The (10-10) surface of ZrRh3Zn2 (P-3m1) (3.8 Å film) was studied in HSE03, where its electron work function equals 4.02 eV. Within rSCAN, the (010) surface of Cs2TlSb (P21/m) (7.1 Å film) (remark: doubtful: it includes the strain energy of another functional's geometry) is found to have a specific surface energy of 0.22 J m-2. rhombohedral La2CoCuO6 (#148) was studied in HSEsol, where its highest spin moment of any atom equals 1.000 μ_B. Within PET-OMat-S (machine-learned potential), a (001) slab of padmaite (PdBiSe) (film thickness 12.8 Å) is found to have a specific surface energy of 0.38 J m-2. LuScMn4C4 (F222) was studied in MACE-MPA-0 (machine-learned potential) (remark: doubtful: the cell and its end members may not have kept one structure), where its energy relative to the composition-weighted average of ScMn2C2 and LuMn2C2 in their Fddd forms equals 5.178 meV/atom. ZnCdGaNO2 (P21) was studied in PBEsol, where its E_f equals -1.05 eV per atom. MnTeMoO6 (P21212) was studied in rVV10 (remark: not the ground state), where its calculated E_gap equals 0.86 eV. the L12 YPd3 (111) surface (film thickness 9.4 Å) was studied in r2SCAN, where its average nearest-neighbor distance equals 2.848 Å, its height difference between the highest and lowest nuclei in the film equals 7.109 Å and its shortest interatomic distance equals 2.841 Å. A slab cut parallel to the (11-20) plane of Sc2SnN (roughly 10 angstroms thick, using the ordered phase's crystallographic axes, outermost scandium atoms replaced by aluminum) was studied in HSE06, where its D(E) averaged from about 0.2 eV below to about 0.2 eV above EF equals 0.249 states/eV per atom. Within PBEsol, a neutral interstitial lithium atom in rhombohedral TlFeF6 (#148) (pure-element reservoirs, 32-atom supercell) is found to have a defect formation energy of -3.68 eV. A slab cut parallel to the (110) plane of TiMo2 (approximately 11 Å thick, with Al on the outermost Ti sites) was studied in PBEsol, where its average nearest-neighbor distance equals 2.605 Å, its out-of-plane distance between the outermost atoms equals 8.729 Å and its distance from a substituent to the closest unsubstituted atom of the slab equals 2.719 Å. The (101) surface of Ba5Mg4Ga (P4/mmm) (8.1 Å film) was studied in LDA (remark: doubtful: it includes the strain energy of another functional's geometry), where its specific surface energy equals 0.54 J m-2.